At the r2SCAN level, tetragonal ordered Sn<sub>0.2</sub>Si<sub>0.8</sub> (I-4m2) shows a lattice constant a of 3.999 Å and a lattice constant c of 28.48 Å.
According to WC, a neutral gold-site vacancy in tetragonal CaAuZn<sub>2</sub>Ge (I4mm) (relative to the pure elements, supercell of 25 atoms) (remark: doubtful: it includes the strain energy of another functional's geometry) has a defect formation energy of 1.79 eV.
According to r2SCAN, rhombohedral RbClF<sub>6</sub> (R-3) has a volume of 15.0 Å³/atom.
According to r2SCAN, monoclinic ordered Hf<sub>1.75</sub>Ti<sub>0.25</sub>CoAu (Cm) has an energy of formation of -0.42 eV/atom.
At the vdW-DF3-opt2 level, the orthorhombic SrAg<sub>2</sub>GaSn (010) surface (Imm2) (4.5 Å thick film) shows a work function of 3.84 eV.
At the DD-PBE0 level, monoclinic YGaAl<sub>2</sub>N<sub>4</sub> (Pm) shows a theoretical widest gap near the Fermi level of 3.590 eV and a theoretical gap between filled and empty levels of 3.590 eV.
At the r2SCAN level, monoclinic copper germanium sulfide (Cm) shows a volume of 18.3 Å³/atom.
According to r2SCAN, the tetragonal Ga<sub>2</sub>SiSe (110) surface (I-42d) (10.0 Å thick film) has a theoretical smallest direct gap of 1.169 eV.
At the HSE06+D3(BJ) level, monoclinic In<sub>2</sub>GaSe<sub>3</sub> (C2/m) shows a theoretical widest gap near the Fermi level of 1.724 eV and a theoretical gap between filled and empty levels of 1.724 eV.
At the TASK level, a neutral As vacancy in KCaAs (P4/nmm) (24-atom cell) shows a net spin moment of the cell of 1 μB and a largest spin moment on one atom of 0.042 μB.
According to r2SCAN, the trigonal Nb<sub>2</sub>W<sub>4</sub>Mo<sub>3</sub> (10-10) surface (P-3m1) (7.8 Å thick film) has a surface energy of 3.33 J/m2.
At the HSE06 level, Ta5NbIn2 (I4/mmm) shows a theoretical band gap of 0.00 eV.
According to r2SCAN, the (100) surface of La2NiAl4Ge2 (I4/mmm) (4.2 Å film) has a mean distance to the nearest neighbour of 2.634 Å, a distance between the film's outermost nuclei of 2.755 Å and a shortest distance between two atoms of 2.392 Å.
According to LDA, selenium-site tellurium in rhombohedral YScSe<sub>2</sub> (R-3m) (site fraction 1/14) (remark: doubtful: it includes the strain energy of another functional's geometry) has a substitution energy of 1.15 eV.
At the LDA level, a two-dimensional crystal of orthorhombic ordered ScOCl<sub>0.5</sub>Br<sub>0.5</sub> (Pmm2) (3 layers thick) (remark: doubtful) shows an electron affinity of 4.74 eV.
According to PBEsol, rhombohedral ordered ScSe<sub>0.5</sub>S<sub>0.5</sub> (R3m) has an energy of formation of -1.89 eV/atom.